DFT results

Q: What does r²SCAN+rVV10 give for SrSbS2F (P4/nmm)?
A: The electrons per atom (filled shells, F 2p) is 5.8 and the band centre from the valence band top (filled shells, F 2p) is -5.05 eV.

Task: estimate the r2SCAN result for YbAl2Se4 (Cccm).
Answer: electrons per atom (filled shells, Yb 5d) 1.3, electrons per atom (filled shells, Yb 4f) 13.9, band centre from the valence band top (filled shells, Yb 4f) -0.04 eV, electrons per atom (filled shells, Al 3p) 1.6, electrons per atom (filled shells, Se 4p) 4.6 and band centre from the valence band top (filled shells, Se 4p) -4.52 eV